Computed values

* Ga₅As₃S₃ in Cm: r2SCAN+rVV10 cell volume per atom 22.2 A^3/atom